{"compound": "NiPS3", "space_group": "C2/m", "system": "+0.5% uniaxial strain along [100]", "method": "PBE+D3(BJ)", "longest distance from S to its first shell of neighbours [Å]": 2.044, "mean transverse strain [%]": -0.101}
{"compound": "MgCd3S2Se2", "space_group": "Cm", "system": "-1% biaxial strain in the (001) plane", "method": "DFT (PBEsol)", "longest distance from S to its first shell of neighbours [Å]": 2.560, "strain normal to the (001) plane [%]": 1.280}
{"compound": "Cd4SeSTe2", "space_group": "Pm", "system": "+1.2% biaxial strain in the (001) plane", "method": "r2SCAN meta-GGA", "longest distance from S to its first shell of neighbours [Å]": 2.646, "strain normal to the (001) plane [%]": -1.252}
{"compound": "Pd3PtSe4S4", "space_group": "P-1", "system": "+1.5% biaxial strain in the (001) plane", "method": "DFT (PBEsol)", "longest distance from S to its first shell of neighbours [Å]": 2.393, "strain normal to the (001) plane [%]": -4.521}
{"compound": "NbW2MoS8", "space_group": "Pmm2", "system": "-1% biaxial strain in the (010) plane", "method": "PBE+D3(BJ)", "longest distance from S to its first shell of neighbours [Å]": 2.443, "strain normal to the (010) plane [%]": 0.255}
{"compound": "ZrPtS4", "space_group": "C2/m", "system": "+1.5% biaxial strain in the (100) plane", "method": "PBE+D3(BJ)", "longest distance from S to its first shell of neighbours [Å]": 2.575, "strain normal to the (100) plane [%]": -1.183}
{"compound": "FeTaS4", "space_group": "Cmmm", "method": "DFT (PBE)", "longest distance from S to its first shell of neighbours [Å]": 2.482}
{"compound": "SbNiS3", "space_group": "C2/m", "system": "at 1.5 GPa", "method": "rVV10", "longest distance from S to its first shell of neighbours [Å]": 2.564, "change in volume [%]": -2.340}
{"compound": "Cs2S3", "space_group": "Cmc2_1", "method": "DFT (PBEsol)", "longest distance from S to its first shell of neighbours [Å]": 2.090}
{"compound": "W3MoS8", "space_group": "Imm2", "method": "PBE+D3(BJ)", "longest distance from S to its first shell of neighbours [Å]": 2.407}
{"compound": "Ga2TeS", "space_group": "Fmmm", "method": "r2SCAN meta-GGA", "longest distance from S to its first shell of neighbours [Å]": 2.299}
{"compound": "Ta2S5", "space_group": "Cmmm", "system": "at 1.5 GPa", "method": "r2SCAN meta-GGA", "longest distance from S to its first shell of neighbours [Å]": 2.524, "change in volume [%]": -2.173}